At the DFT-r2SCAN level, cadmium on the iron site in tetragonal iron disilicide (site fraction 1/8) shows a density of states within about 0.4 eV of the Fermi level of 0.223 states/eV per atom, a spin polarisation near the Fermi level of 31.31 %, a net spin moment of the cell of 6.015 μB and a largest spin moment on one atom of 1.138 μB.